Simulation summary

At the r²SCAN+rVV10 level, the band of the antisymmetric B-Cl stretch of Cl bonded to B (mixed with the skeletal bend at B bonded to two Cl and O; one mode per cell) at the reacting site after the step O-SiMe3* + BCl3 → O-BCl2* + SiMe3Cl (earlier: SiMe3(NMe2) binds at O-H and loses NMe2 as HNMe2) on α-cristobalite SiO2(101) with 4.9 single silanols per nm² (1.6 nm² cell) (remark: the product may have lower forms) shows an average bond length for the stretching mode of 1.757 Å, a Cartesian harmonic force constant k coupling the two atoms along their bond of 15.6 eV/Å² and a relative weight of the specified vibration in the band of 37 %.